{"compound": "GaAlN2", "space_group": "#156", "system": "ε_biax = +1.6% in the (0001) plane, all other strains zero", "method": "GLLB-SC", "electron band mass [m0]": 0.26}